Calculated properties

When Pd5Pb3 (Pmma) is calculated with r²SCAN, the theoretical band gap is 0.00 eV.
When Ti₃B₈O₆N₈ (No. 4) is calculated with r²SCAN, the volume is 10.1 Å³ per atom.
When NiZr₂N₃ (No. 11) is calculated with r²SCAN (remark: the magnetic order is undecided), the largest atomic moment is 0.93 μB, the magnetisation is 0.15 T and the lead of parallel spins over the best other order is 1 meV per magnetic atom.
When CsCuWMo₂O₁₀ (No. 11) is calculated with r2SCAN+U, the volume is 14.8 Å³ per atom.
When Al₄IrF₁₅ (No. 167) is calculated with r²SCAN, the energy of formation is -3.38 eV per atom.
We ran r2SCAN+rVV10 on MgBe₃Po₂Te₂ (No. 156) and found that its volume is 25.2 Å³ per atom.
We ran r2SCAN+rVV10 on GeSi₁₁C₁₂(100) surface (No. 6) (against: water) and found that its semilocal ionisation energy is 5.66 eV and its semilocal electron affinity is 3.12 eV.
When La2IrI2 (R-3m) is calculated with r²SCAN (remark: with spin-orbit coupling), the energy above competing phases is 140 meV/atom.
We ran HSE on Rb4Sn2Te7 (C2/c) and found that its theoretical band gap is 1.84 eV.
We ran vdW-DF-cx on Rb2Sr8Te9 (R-3m) and found that its density is 4.68 g/cm³ and its energy above competing phases is 53 meV/atom.
We ran r2SCAN, for its lowest face on Zr₅Al₆C₉ (No. 166) and found that its surface energy is 1.73 J/m² and its work function is 3.53 eV.
We ran r²SCAN on Mo₁₆Ru₁₉Ir₁₈Zn₂₇ (No. 38) and found that its density is 12.79 g/cm³, its energy above competing phases is 44 meV/atom, its cohesive energy is 4.92 eV/atom and its states at Fermi level is 0.47 per eV per atom.
When Er₂ZrNi₂ (No. 2) is calculated with r²SCAN, the volume is 20.2 Å³ per atom.
When SrNiSi (No. 198) is calculated with r²SCAN, the volume is 20.7 Å³ per atom.
When MgIn₃₀MoO₃₂ (No. 99) is calculated with r²SCAN, the density is 5.82 g/cm³, the cohesive energy is 4.20 eV/atom and the states at Fermi level is 0.018 per eV per atom.
We ran band alignment (HSE06, as a correction to r2SCAN) on M-type GdTaO₄(110) surface (against: SiC) and found that its barrier for electrons from cubic SiC by HSE06 is 3.84 eV, its barrier for holes from cubic SiC by HSE06 is -0.36 eV and its limiting barrier from cubic SiC by HSE06 is -0.36 eV.
When Hf₃Pb₂B₄ (No. 187) is calculated with GGA-PBEsol, the volume is 14.9 Å³ per atom.
We ran r²SCAN on ScZr₂Co₄Ge₂Si₂ (No. 71) and found that its mean energy of a set of vacancies is 2.20 eV.
We ran r2SCAN+rVV10 on HfSnS₃ (No. 62) and found that its bulk modulus is 82 GPa.
When LiBaMgAlSiN₄ (No. 82) is calculated with r²SCAN, the energy of formation is -1.11 eV per atom.
We ran HSE on LaBi₂Cu₃O₃Se₃ (No. 59) and found that its theoretical band gap is 1.81 eV.
When Pb3ZrTi2O12 (P2/c) is calculated with r2SCAN+rVV10, the shear modulus is 62 GPa and the Young's modulus is 163 GPa.
When the (001) surface of Ba2MoO4 (I4/mmm) is calculated with r²SCAN (remark: on (001), next to Ba and O), the barrier to splitting gaseous H2 in r2SCAN is 0.07 eV, the barrier to splitting adsorbed H2 in r2SCAN is 0.17 eV, the transition-state energy for splitting H2 in r2SCAN is 0.07 eV and the energy of H2's fragments side by side in r2SCAN is -0.02 eV.
We ran r2SCANh on Mg₃WO₆ (No. 148) and found that its theoretical least direct gap is 4.74 eV, its density is 5.42 g/cm³ and its energy above competing phases is 34 meV/atom.
We ran r²SCAN on cubic perovskite SrMnO₃ and found that its energy of formation is -2.59 eV per atom.
When Cs₄Li₃SiSbAs₂Te (No. 10) (nonmagnetic calculation) is calculated with r2SCAN+rVV10, the density is 4.15 g/cm³ and the cohesive energy is 2.76 eV/atom.
When PrRu₂Si₂ (No. 139) is calculated with r²SCAN (remark: 4f moments left out), the net moment is 0.00 μB per atom. In the lab, it shows a saturation moment per atom of 0.538 μB (bulk magnetization).
When CoSn₄ (No. 68) is calculated with r²SCAN (remark: the magnetic order is undecided), the largest atomic moment is 0.50 μB, the magnetisation is 0.00 T, the size of the spin polarisation at Fermi level is 0.00 % and the lead of parallel spins over the best other order is -2 meV per magnetic atom.
When Mg₃Pt₇Au₄(010) surface (No. 65) is calculated with r²SCAN, the work function is 4.70 eV.
When Ba₄As₂Te (No. 62) is calculated with HSE, the theoretical band gap is 1.69 eV.
When NiVTcO₇ (No. 148) is calculated with r2SCAN+U+rVV10, the energy of formation is -1.75 eV per atom.
When BiScO₂(OH)₂ (No. 8) is calculated with HSE, the theoretical band gap is 3.09 eV.